We ran PBEsol on a (110)-oriented TiTa2Te4 surface (C2/m, #12) (3.5 Å thick) and found that its WF is 4.26 eV.

We ran r2SCAN+rVV10 on Ta substituting for Sn in rock-salt SnTe (Fm-3m) (1 in 16) and found that its net spin magnetic moment per cell is 3 Bohr magnetons and its max. atomic spin moment ms is 1.899 Bohr magnetons.

We ran HLE17 on ZrPd2Cu (Pmmn, #59) and found that its density of electronic states g(E) within roughly 0.2 eV on either side of the Fermi level is 0.453 states/eV per atom.

We ran PBEsol on orthorhombic perovskite strontium tin oxide (Pnma, #62) and found that its ΔHf is -2.32 eV per atom.

We ran PBEsol on a neutral Pt interstitial in LaPt3Cu2 (P6/mmm) (36-atom cell) and found that its density of electronic states g(E) within roughly 0.4 eV on either side of the Fermi level is 0.486 states/eV per atom.

We ran SevenNet-0 (machine-learned potential) on Pd4Pt4In (I4/mmm, #139) and found that its Debye temperature (elastic) is 217.2 K.

We ran PBEsol on platinum substituting for copper (site 1 of 3) in Ca4Cu3Al (Pmm2, #25) (1-in-12 replacement) and found that its density of electronic states g(E) within roughly 0.4 eV on either side of the Fermi level is 0.646 states/eV per atom.

We ran PBEsol on arsenic substituting for niobium in cubic niobium stannide (1-in-24 replacement) and found that its energy of substitution is 0.00 eV.